DFT results

[transition-state theory on rev-vdW-DF2//r2SCAN+rVV10] a-SiO₂ with an OH site density of 4.1 sites/nm², reaction O-H* + Ru(tmm)(CO)3 → O-Ru(CO)3(tmm·H)* (Ru(tmm)(CO)3 = tricarbonyl(trimethylenemethane)ruthenium) at a full inhibitor layer of butanoic acid (bound by nPrCOOH + OH* → C4H7O2* + H2O; 3.4 per nm²), 1.45 nm² cell, gas at 10 Pa (remark: not checked against measurements; an unconfirmed saddle; one patch of a glass that a learned potential made; the slab has a lower form; with estimated vibrations): log10 of the rate constant of the reaction from the adsorbed state in s⁻¹ (250 °C) = -6.1
[transition-state theory on optB88-vdW//r2SCAN+rVV10] amorphous Si₃N₄ film surface with NH₂ and NH site densities of 4.3 and 4.3 nm⁻², respectively, reaction N-H* + ZrCp(NMe2)3 → N-Zr(NMe2)3* + CpH (ZrCp(NMe2)3 = (cyclopentadienyl)tris(dimethylamido)zirconium), 1.16 nm² cell, gas at 10 Pa (remark: r2SCAN+rVV10 missed its lab check on sticking probabilities; its edge-sharing tetrahedra may be unusually reactive; one patch of a glass that a learned potential made; the slab has a lower form; with estimated vibrations): log10 of the rate constant of the reaction from the adsorbed state in s⁻¹ (250 °C) = -2.2